Compound & Space group & Case & measured & Theory & Remark & Result \\
\hline
MgTe & P42/mnm & (100) surface, 7.8 Å film & - & PBEsol & - & ionization potential (IP) 5.87 eV \\
AlGaMgO$_4$ & C2/m, monoclinic & neutral Ga vacancy defect (VGa), 42 atoms/cell & - & r2SCAN & - & avg. 1NN radial relaxation around the defect (+ outward, − inward) 0.118 angstrom; maximum host-atom displacement 0.219 angstrom \\
AgSn5Sb4 & I4/mmm & (100) surface, 9.0 Å film & - & PBEsol & - & electronic DOS in a window of about ±0.2 eV centered on the Fermi energy 0.570 states/eV per atom \\
C$_5$Ti$_8$ & R$\bar{3}$m, rhombohedral & Sn-on-Ti substitution (SnTi) (3-fold site), site fraction 1/16 & - & HSE06 & - & electronic DOS in a window of about ±0.4 eV centered on the Fermi energy 0.314 states/eV per atom \\
Co & Fm-3m & (111) surface, 4.0 Å film & Co (Fm-3m): mean surface energy = 2.282 J/m² (high temperature, near melting point) & PBEsol & - & surface energy σ 2.39 J m⁻² \\
BaFeO$_3$ & Pm$\bar{3}$m, cubic & Rb-on-Ba substitution (RbBa), site fraction 1/7 & - & HSE06 & doubtful: it includes the strain energy of another functional's geometry & substitution energy 5.48 eV \\
AlSc$_6$Sn & P4/mmm, tetragonal & Cd-on-Sn substitution (CdSn), site fraction 1/4 & - & HSE06 & - & electronic DOS in a window of about ±0.4 eV centered on the Fermi energy 1.154 states/eV per atom \\
Hf$_2$S$_6$Sn & P$\bar{3}$1m, trigonal & sheet, 3L & - & r2SCAN+rVV10 & - & ionization potential (IP) 6.92 eV \\
L12 Fe3Pt & Pm-3m & Bi substituting for Fe, 1 in 24 & - & r2SCAN & - & avg. dopant–NN distance (12 neighbors) 2.824 angstrom; relative change in volume per atom 3.324 % \\
Hf2ZnC & - & (10-10) film, about 8 Å thick (on the ordered crystal's own axes) & - & PBEsol & - & lattice constant a 3.232 angstrom; unit-cell edge length b 14.10 angstrom; mean nearest-neighbour distance 2.299 angstrom; geometric thickness (center to center of the outermost atoms) 6.715 angstrom \\
La6Co2Pd & - & (11-20) film, about 14 Å thick ({10-10} on the underlying hexagonal axes), with Y for the outermost La & - & HSEsol & - & vacuum work function 2.82 eV \\
Hf2Ni & I4/mcm & - & - & WC & - & electronic DOS in a window of about ±0.4 eV centered on the Fermi energy 1.151 states/eV per atom \\